Simulation summary

HN(CH3)2* → N(CH3)2* + H* on Ru(0001) by harmonic transition-state theory on rev-vdW-DF2 (remark: this method missed its lab check on barriers) -> log10 of the rate constant of the forward reaction in s⁻¹ at 200 °C 4.2, log10 of the rate constant of the forward reaction in s⁻¹ at 300 °C 5.8, log10 of the rate constant of the forward reaction in s⁻¹ at 400 °C 7.0, base-10 logarithm of the per-site reverse rate constant in s⁻¹ at 300 °C and unit coverages 2.7, log₁₀ of the surface reaction probability per collision from the gas phase at 300 °C -0.1
Si–O bond cleavage in Si(OH)2F-OSiH3 (a cluster model of SiO2) by HF in aqueous solution, no further explicit waters, etchant at 1 mol/L, associative path by r2SCAN-D4/SMD//B3LYP-D4 (remark: this method missed its lab check) -> Gibbs free energy of activation ΔG‡ at 25 °C for the greatest climb from the reactants or any previously reached minimum 84.7 kJ mol⁻¹, log10 of the pseudo-first-order Eyring rate constant per bond in s⁻¹ at 25 °C and 1 mol/L etchant -2.0
cubic TiSrO3 [Pm-3m], Sr-site Hf (Hf_Sr) by DD-RSH-CAM -> distance between Hf and its nearest neighbor O in the +2 charge state 2.02 Å, Hf displacement from the ideal lattice site, charge state +2 0.78 Å, distance between Hf and its nearest neighbor O in the +1 charge state 2.02 Å, Hf displacement from the ideal lattice site, charge state +1 0.79 Å
CF4 adsorbed on Rh(111) by RPBE//rev-vdW-DF2 (remark: the same calculation in rev-vdW-DF2 missed its lab check) -> adsorption energy ΔE_ads (exothermic negative) 0.08 eV, ΔEf (vs. HF(g), CH4(g), H2(g)) 3.06 eV
Pt5SiSb [P4/mmm], r2SCAN structure by LAK + Boltzmann transport with a constant relaxation time (remark: the same calculation in r2SCAN missed its lab check on Hall coefficients for a constant mean free path) -> ordinary Hall coefficient for B ∥ a and ωcτ ≪ 1 at 295 K (RH < 0 for electrons) -2.07 ×10⁻¹⁰ m³/C, low-field ordinary RH (295 K, H ∥ c) 1.62 ×10⁻¹⁰ m³/C, ordinary Hall coefficient R0 in the weak-field limit at 295 K, averaged over directions (negative for electron-like carriers) -0.840 ×10⁻¹⁰ m³/C
bare W(110), tetrakis(dimethylamido)hafnium adsorbed on a full inhibitor layer of benzotriazole (bound by benzotriazole → C6H5N3*; 2.0 per nm²), 1.48 nm² cell by optB88-vdW//r2SCAN+rVV10 (remark: not checked against measurements) -> non-dissociative adsorption energy (negative if bound) -1.25 eV
Ir [Fm-3m], C trapped at a vacancy by RPBE on rescaled r2SCAN geometries (remark: not checked against measurements) -> log₁₀ cv for 50% C trapping at 100 °C (cv in vacancies per host atom) -14.2, log₁₀ cv for 50% C trapping at 400 °C (cv in vacancies per host atom) -8.2, log₁₀ cv for 50% C trapping at 800 °C (cv in vacancies per host atom) -5.5
interstitial F in the subsurface of Al/Sc-terminated Al3Sc(111), the most weakly bound atom of an adsorbed layer of 4.6 F atoms/nm² (4 per cell), with the others left on the surface, most stable site up to 2.15 Å deep by rev-vdW-DF2 (remark: metastable, as a structure with another adatom moved lies lower) -> perpendicular height of fluorine measured from the outermost atoms of the clean surface -0.36 Å, d_min(F–Al) 1.93 Å, d_min(F–Sc) 2.27 Å, distance between F and its nearest F neighbour 2.36 Å, distance between F and its nearest F neighbour in the adsorbed layer 2.36 Å, QTAIM charge of F -1.02 e
Cu interstitial in carbon-doped oxide (SiCOH) with CH3:Si = 2:3, charge 0, mean over cells' lowest sites by PBEsol on r2SCAN geometries (remark: not checked against measurements; the glass is a bond-switching model) -> E_sol (ref. bulk Cu) 3.60 eV, solution energy relative to an isolated Cu atom -0.48 eV
amorphous mixed oxide of indium, gallium and zinc in the atomic proportions 2:2:1, H atom (neighbours Ga at 1.75 Å (which has 4 O), Zn at 1.85 Å (4 O), In at 2.04 Å (5 O); nearest O at 2.40 and 2.49 Å) at interstitial H (charge -1; as H on metal; nearest metals Ga at 1.8 Å, Zn at 1.9 Å, In at 2.0 Å, Ga at 3.3 Å and Zn at 3.7 Å) by r2SCAN (remark: such values missed their lab check, which had only other elements; a learned potential made the glass; usually not the lowest form at this charge) -> ²H quadrupolar coupling constant (C_Q) -0.033 MHz, electric field gradient asymmetry parameter 0.56
monoclinic HfO2, O-site N (N_O), on the O site with 3 Hf neighbours at a mean 2.08 Å, net spin 1 μB at charge +2 and 0 μB at charge +1, in a metastable form at charge +2 by HSE06 (remark: one charge is never the lowest (negative U); such values missed their lab check) -> 0 K emission peak width (FWHM) for capture of a CBM electron by the +2 charge state 0.58 eV
beta-Ga2O3, O-site As (As_O), threefold (two tetrahedral Ga neighbors) O site, charge -1, As relaxed off the site, no free-carrier scattering, 1e20 defects/cm³ by HSE06 (partly with r2SCAN force constants) + T-matrix and Boltzmann transport (remark: the same calculation in r2SCAN missed its lab check on dopants that give free carriers; the defect's scattering is probably a little low) -> average inverse phonon lifetime due to defects at 1.5 THz 12 ns⁻¹, average inverse phonon lifetime due to defects at 2 THz 86 ns⁻¹, average inverse phonon lifetime due to defects at 3 THz 130 ns⁻¹, average inverse phonon lifetime due to defects at 4 THz 140 ns⁻¹, average inverse phonon lifetime due to defects at 6 THz 110 ns⁻¹
displacement of 2 H2O from [Cu(NH3)4(H2O)2]²⁺(aq) by NH3(aq) to form [Cu(NH3)5]²⁺(aq) by ωB97M-V/C-PCM//B3LYP-D4 with no outer waters (remark: the same calculation in ωB97M-V/SMD missed its lab check) -> log stability constant (log₁₀ K) at 25 °C 1.6
single Cu adatom at an Co-substituted B-type step of Cu(111), with every second edge atom replaced by Co by RPBE (remark: the same calculation in r2SCAN+rVV10 missed its lab check on metal adatoms; the added element's arrangement is assumed) -> energy change on adsorbing a free atom at the step's foot (negative if bound) -2.870 eV
zirconium tin sulfide (Zr5Sn3S) [P63/mcm], r2SCAN structure by r2SCAN + spin-orbit coupling + Boltzmann transport with a constant relaxation time (remark: the same calculation in r2SCAN missed its lab check on Hall coefficients for a constant mean free path; a component's sign depends on the scattering that is assumed; so anisotropic that a polycrystal's value can lie far from the mean) -> ordinary Hall coefficient for B ∥ a and ωcτ ≪ 1 at 295 K (RH < 0 for electrons) 7.75 ×10⁻¹⁰ m³/C, low-field ordinary RH (295 K, H ∥ c) 1.90 ×10⁻¹⁰ m³/C, ordinary Hall coefficient R0 in the weak-field limit at 295 K, averaged over directions (negative for electron-like carriers) 5.80 ×10⁻¹⁰ m³/C
low-density a-InGaZnO4 model with ρ = 4.75 g·cm⁻³, O atom (bonded to 1 In, 1 Ga and 1 Zn at 1.81 to 2.09 Å), defect-free, quenched sample 2 by r2SCAN (remark: such values missed their lab check; a learned potential made the glass) -> ¹⁷O quadrupolar coupling constant C_Q 5.61 MHz, electric field gradient asymmetry parameter 0.19
substitutional Cl on the O site in amorphous In-Zn-O (In:Zn = 1:2), at an O site originally bonded to Zn at 2.02 Å, Zn at 2.04 Å, In at 2.09 Å, In at 2.16 Å, Fermi level at the conduction band minimum, against ½Cl2 and ½O2 by HISS (remark: a learned potential made the glass; not checked against measurements; one site in one model) -> formation energy of the defect in the +1 charge state 1.87 eV, formation energy of the defect in the -1 charge state 3.81 eV
gas-phase dissociative electron attachment e⁻ + SiH2(vinyl) → SiH(vinyl) + H⁻ by B2GP-PLYP-D3(BJ)//ωB97X-D3(BJ) (remark: not checked against measurements) -> 0 K thermochemical threshold energy 2.29 eV
unsupported 3-cation-layer slab model of the brookite TiO2 (100) surface, indexed on a 9.2 × 5.4 × 5.1 Å cell, bare by PBEsol on r2SCAN+rVV10 geometries (remark: not checked against measurements) -> surface formation energy (mean of both faces) 0.99 J m⁻², abs(E_vac(top face) − E_vac(bottom face)) 0.17 eV
N2 molecule at an interstitial site in amorphous InGaZnO with an In:Ga:Zn ratio of 2:1:3, charge 0, as an N2 molecule, with N bonded to no metal, and N bonded to Zn at 2.48 Å by r2SCAN (remark: a learned potential made the glass) -> bond length d(N-N) 1.098 Å, highest harmonic vibrational frequency of the defect atoms (host fixed) 2337 cm⁻¹, mean QTAIM charge of those N atoms -0.07 e
near-interface O vacancy in SiO2/Si3N4, 5.1 Å into the amorphous SiO2 from interface 1, at a site bonded to 2 Si by HISS (remark: one site in one model; includes a wider rearrangement of the stack; not converged with the cell's size; the same calculation in HSE06 missed its lab check) -> effective correlation energy U_eff at charge state +1 0.24 eV
(101) surface of α-cristobalite SiO2 with a single-silanol density of 4.9 nm⁻², C atom (in C4H11NSi; bonded to 2 H and Si) of the adsorbed product of the step O-SiMe2(NMe2)* + H → O-SiMe(NMe2)(CH2)* + H2 (earlier: SiMe2(NMe2)2 binds at O-H and loses NMe2 as HNMe2), coverage 0.61 per nm² by r2SCAN ΔSCF on r2SCAN+rVV10 geometries (remark: its lab check passed, but had no case like this; the product may have lower forms; less sure, as electrons probably drifted into a level that the hole pulls down; about the mean of a spin-split line) -> EB(C 1s) (adsorbate-free surface E_vac = 0, calibrated to one experimental line) 290.66 eV
Ge_2O≡Ge dangling bond near the Ge(001)/HfO2 interface, 0.4 Å into the Ge from interface 2, the lower (001) face of Ge against HfO2, total charge 0, reaction: Ge• + H2 → Ge-H + H by r2SCAN (remark: one path at one site in one model; the released atom ends up bonded, not free; the start is hardly a minimum; more than one step, with one saddle converged; not checked against measurements) -> activation energy of the forward reaction 0.02 eV
polar orthorhombic (Pca21) HfO2 with Cd on 9.38% of the cation sites and compensating vacancies on 4.69% of the O sites, stress-free, one quasi-random Hf29Cd3O61 cell, uniform polarization reversal with oxygen crossing the cation planes, through Pbcm by r2SCAN+rVV10 (remark: not checked against measurements; includes an atom's hop to another site) -> activation barrier for ferroelectric switching 171.4 meV per formula unit, end-point energy difference of the switching path (final minus initial) at fixed dopant arrangement 25.9 meV per formula unit, Psp (half the switching charge along c) 69.0 μC/cm2